First-principles data

Hg3Zn3TeS2Se3 in P31m by GGA-PBEsol => formation energy -0.38 eV atom⁻¹
Hf8N5 in P-4m2, neutral N vacancy (site 1 of 4), 26-atom cell, N-rich by r²SCAN => formation energy 4.16 eV